Simulation summary

Crystal; Symmetry; Theory; Magnetic moment [μB/atom]
FeBa3Ge5O14; No. 5; r²SCAN+U; 0.17
TiCo8; I4/mmm; r2SCAN; 1.38
LiBa3US6; R-3c; r²SCAN+rVV10; 0.00
CrCo2Ge; No. 123; r2SCAN; 1.00
Al3Co2Mn; No. 123; r2SCAN; 0.00
MnRhPt3; Cmcm; r2SCAN; 0.00
RhLaAsO; No. 129; r2SCAN; 0.07
Pt5MnSe; No. 123; r2SCAN; 0.00
C16H12NiO12; P-1; r²SCAN+rVV10; 0.05
RuHfBa2O6; No. 225; r2SCAN; 0.20
VKF4; No. 33; r²SCAN+U; 0.00
Cu2La2SrO6; No. 139; r²SCAN+U; 0.00
CrFe2Pd9; P4/mmm; r2SCAN; 0.46
AmNa3Sb2; No. 164; r²SCAN+rVV10; 0.00
Ag2CoY3; No. 65; r2SCAN; 0.00
Mn2Li14S9; No. 147; r2SCAN; 0.00